formula  symmetry  system  method  result
CoNb3  Pm-3n  Rh_Co defect, 1-in-8 replacement  r²SCAN+rVV10  density of states within about 0.4 eV of the Fermi level 0.921 states/eV per atom
Sn3Pd6Sr3AsP2  Fmm2  -  DFT-PBEsol  density of states within about 0.4 eV of the Fermi level 0.448 states/eV per atom; energy of mixing from SrPd2SnP and SrPd2SnAs in the I4mm structure -5.082 meV/atom